crystal & space group & system & method & computed band gap [eV] \\
\hline
MgHg₃SeSTe₂ & No. 6 & - & DFT-LDA & 0.00 \\
thortveitite-type cobalt pyroarsenate & - & under 10 GPa & mBJ & 3.83 \\
RbGaGeBr₂Cl₄ & No. 5 & - & HSE06 hybrid DFT & 3.47 \\
In2AlN3 & P-3m1 & -0.8% biaxial strain in the (0001) plane & r2SCAN meta-GGA & 1.72 \\
Zr₂SnSe₃Te₃ & No. 156 & lattice parameters set to Zr₂TiSe₃Te₃ values & rVV10 & 0.00 \\
Pt₂Au₃ & No. 166 & (0001)-plane biaxial strain: +1% & OFR2 & 0.00 \\
BaMgO₂ & No. 129 & under 12 GPa & SCAN0 & 5.28 \\
tetrafluoroethylene (C₂F₄) & No. 14 & under 2 GPa & HSE06+D3 & 6.74 \\